| compound | space group | theory | result |
|---|---|---|---|
| Zn2(HPO3)2·5H2O | P-1 | r2SCAN shifted to the HSE06 gap | refractive index at long wavelengths 1.52; electronic permittivity 2.32; refractive index at 589 nm 1.53; birefringence at long wavelengths 0.005; birefringence at 589 nm 0.006; Abbe number 72 |
| Li2AgRuCl8 | P2/m | r2SCAN shifted to the HSE06 gap | refractive index at long wavelengths 2.80; electronic permittivity 7.85; birefringence at long wavelengths 1.159; birefringence at 589 nm 2.270; onset of direct absorption at 1 per μm 1.37 eV; computed onset above band gap 0.20 eV |
| Ac2 Ho1 O6 Y1 | P21/c | r2SCAN shifted to the HSE06 gap | refractive index at long wavelengths 1.99; electronic permittivity 3.94; refractive index at 589 nm 2.02; birefringence at long wavelengths 0.031; birefringence at 589 nm 0.034; Abbe number 43 |
| Cl4 Cu1 Fr1 | C2/c | r2SCAN+rVV10 shifted to the HSE06 gap | refractive index at long wavelengths 2.12; electronic permittivity 4.51; refractive index at 589 nm 3.17; birefringence at long wavelengths 0.453; birefringence at 589 nm 2.120; onset of direct absorption at 1 per μm 1.84 eV |
| C24H38Si2 | P-1 | r2SCAN+rVV10 shifted to the HSE06 gap | refractive index at long wavelengths 1.76; electronic permittivity 3.11; refractive index at 589 nm 1.83; birefringence at long wavelengths 0.305; birefringence at 589 nm 0.409; Abbe number 14 |
| Br8 Na2 Pb3 | C2/m | r2SCAN shifted to the HSE06 gap+SOC | refractive index at long wavelengths 2.09; electronic permittivity 4.36; refractive index at 589 nm 2.21; birefringence at long wavelengths 0.007; birefringence at 589 nm 0.011; Abbe number 12 |
| C13H20ClGaN2O2 | P-1 | r2SCAN+rVV10 shifted to the HSE06 gap | refractive index at long wavelengths 1.73; electronic permittivity 2.99; refractive index at 589 nm 1.78; birefringence at long wavelengths 0.187; birefringence at 589 nm 0.243; Abbe number 19 |
| RbNaTiO3 | C2/c | r2SCAN shifted to the HSE06 gap | refractive index at long wavelengths 1.80; electronic permittivity 3.25; refractive index at 589 nm 1.83; birefringence at long wavelengths 0.091; birefringence at 589 nm 0.096; Abbe number 36 |
| B4 O8 Th1 | C2/c | r2SCAN shifted to the HSE06 gap | refractive index at long wavelengths 1.81; electronic permittivity 3.29; refractive index at 589 nm 1.83; birefringence at long wavelengths 0.020; birefringence at 589 nm 0.021; Abbe number 76 |
| Cl1 Se1 V1 | C2/m | r2SCAN+rVV10 shifted to the HSE06 gap | refractive index at long wavelengths 2.67; electronic permittivity 7.12; refractive index at 589 nm 2.87; birefringence at long wavelengths 0.410; birefringence at 589 nm 1.156; onset of direct absorption at 1 per μm 1.68 eV |
| Ge1 Na4 O3 | Cc | r2SCAN shifted to the HSE06 gap | refractive index at long wavelengths 1.83; electronic permittivity 3.33; refractive index at 589 nm 1.94; birefringence at long wavelengths 0.027; birefringence at 589 nm 0.042; Abbe number 8.4 |
| C2H5Cl3O | Pca21 | r2SCAN+rVV10 shifted to the HSE06 gap | refractive index at long wavelengths 1.60; electronic permittivity 2.55; refractive index at 589 nm 1.61; birefringence at long wavelengths 0.050; birefringence at 589 nm 0.054; Abbe number 58 |
| Bi2 Ca1 Se4 | Cmcm | r2SCAN+rVV10 shifted to the HSE06 gap | refractive index at long wavelengths 3.63; electronic permittivity 13.2; refractive index at 589 nm 5.00; birefringence at long wavelengths 0.275; birefringence at 589 nm 1.110; onset of direct absorption at 1 per μm 1.55 eV |
| Cs2 Ge1 Mg1 O4 | Pc | r2SCAN shifted to the HSE06 gap | refractive index at long wavelengths 1.72; electronic permittivity 2.95; refractive index at 589 nm 1.74; birefringence at long wavelengths 0.003; birefringence at 589 nm 0.003; Abbe number 48 |
| Bi1 F8 Ir1 | P21/m | r2SCAN+rVV10 shifted to the HSE06 gap | refractive index at long wavelengths 1.77; electronic permittivity 3.15; refractive index at 589 nm 1.84; birefringence at long wavelengths 0.079; birefringence at 589 nm 0.104; onset of direct absorption at 1 per μm 2.52 eV |
| C5H10ClNO | P212121 | r2SCAN+rVV10 shifted to the HSE06 gap | refractive index at long wavelengths 1.61; electronic permittivity 2.60; refractive index at 589 nm 1.63; birefringence at long wavelengths 0.144; birefringence at 589 nm 0.156; Abbe number 51 |
| Cl8 Cs2 Zr1 | C2/m | r2SCAN+rVV10 shifted to the HSE06 gap | refractive index at long wavelengths 1.76; electronic permittivity 3.08; refractive index at 589 nm 1.80; birefringence at long wavelengths 0.185; birefringence at 589 nm 0.222; Abbe number 23 |
| Cs2Ga6Ge3S14 | P-3m1 | r2SCAN+rVV10 shifted to the HSE06 gap | refractive index at long wavelengths 2.31; electronic permittivity 5.34; refractive index at 589 nm 2.42; birefringence at long wavelengths 0.012; birefringence at 589 nm 0.008; onset of direct absorption at 1 per μm 3.46 eV |
| ordered Rb0.5Na0.5AuSe | Amm2 | r2SCAN+rVV10 shifted to the HSE06 gap | refractive index at long wavelengths 2.32; electronic permittivity 5.39; refractive index at 589 nm 2.50; birefringence at long wavelengths 0.454; birefringence at 589 nm 0.572; onset of direct absorption at 1 per μm 3.08 eV |
| double perovskite neodymium magnesium titanate | - | r2SCAN shifted to the HSE06 gap | refractive index at long wavelengths 2.09; electronic permittivity 4.36; refractive index at 589 nm 2.13; birefringence at long wavelengths 0.035; birefringence at 589 nm 0.038; Abbe number 34 |
| Np1 Rb2 Sc2 Te6 | C2/m | r2SCAN+rVV10 shifted to the HSE06 gap | refractive index at long wavelengths 2.69; electronic permittivity 7.21; refractive index at 589 nm 3.02; birefringence at long wavelengths 0.405; birefringence at 589 nm 0.650; onset of direct absorption at 1 per μm 1.60 eV |
| Al1 Cs1 F6 Rb2 | R-3m | r2SCAN shifted to the HSE06 gap | refractive index at long wavelengths 1.41; electronic permittivity 1.99; refractive index at 589 nm 1.42; birefringence at long wavelengths 0.002; birefringence at 589 nm 0.002; Abbe number 100 |
| Ag2UBr6 | R-3 | r2SCAN+U shifted to the HSE06 gap | refractive index at long wavelengths 1.99; electronic permittivity 3.94; refractive index at 589 nm 2.06; birefringence at long wavelengths 0.044; birefringence at 589 nm 0.056; Abbe number 14 |
| Magnéli phase tetravanadium heptoxide | - | r2SCAN+U shifted to the HSE06 gap | refractive index at long wavelengths 2.78; electronic permittivity 7.71; refractive index at 589 nm 3.43; birefringence at long wavelengths 0.482; birefringence at 589 nm 0.884; onset of direct absorption at 1 per μm 1.69 eV |
| Br6 Ru1 Se2 | C2/m | r2SCAN+rVV10 shifted to the HSE06 gap | refractive index at long wavelengths 2.47; electronic permittivity 6.10; refractive index at 589 nm 2.82; birefringence at long wavelengths 0.444; birefringence at 589 nm 0.691; onset of direct absorption at 1 per μm 2.28 eV |
| As1 Fr1 Sn1 | P63mc | r2SCAN+rVV10 shifted to the HSE06 gap | refractive index at long wavelengths 3.32; electronic permittivity 11.0; refractive index at 589 nm 4.00; birefringence at long wavelengths 0.085; birefringence at 589 nm 0.949; onset of direct absorption at 1 per μm 0.58 eV |
| Br8 Cu2 Ni1 | P-1 | r2SCAN+U+rVV10 shifted to the HSE06 gap | refractive index at long wavelengths 2.56; electronic permittivity 6.54; refractive index at 589 nm 2.59; birefringence at long wavelengths 1.294; birefringence at 589 nm 1.488; onset of direct absorption at 1 per μm 1.68 eV |
| sodium scandium diphosphate | P21/c | r2SCAN shifted to the HSE06 gap | refractive index at long wavelengths 1.60; electronic permittivity 2.56; refractive index at 589 nm 1.61; birefringence at long wavelengths 0.013; birefringence at 589 nm 0.014; Abbe number 65 |
| Cu3In2GaSe6 | C2 | r2SCAN shifted to the HSE06 gap | refractive index at long wavelengths 2.98; electronic permittivity 8.88; refractive index at 589 nm 3.19; birefringence at long wavelengths 0.040; birefringence at 589 nm 0.063; onset of direct absorption at 1 per μm 0.98 eV |
| Ce2SbON | I-4m2 | r2SCAN shifted to the HSE06 gap | refractive index at long wavelengths 5.74; electronic permittivity 33.0; refractive index at 589 nm 2.21; birefringence at long wavelengths 1.086; birefringence at 589 nm 0.470; onset of direct absorption at 1 per μm 0.34 eV |
| Ca3 Ge1 Te4 | Pmn21 | r2SCAN+rVV10 shifted to the HSE06 gap | refractive index at long wavelengths 2.86; electronic permittivity 8.20; refractive index at 589 nm 3.51; birefringence at long wavelengths 0.010; birefringence at 589 nm 0.379; onset of direct absorption at 1 per μm 2.03 eV |
| Cl3 Ho1 N1 Tb1 | C2/m | r2SCAN+rVV10 shifted to the HSE06 gap | refractive index at long wavelengths 2.00; electronic permittivity 4.01; refractive index at 589 nm 2.05; birefringence at long wavelengths 0.058; birefringence at 589 nm 0.066; Abbe number 28 |